Calculated properties

LAK predicts that MgHfPtZn in F-43m (P = 10 GPa) has a volume of 16 Å³/atom.
PBEsol gives rhenium triboride in R-3m a near-Fermi-level density of states (DOS, window half-width ≈ 0.2 eV) of 0.329 states/eV per atom.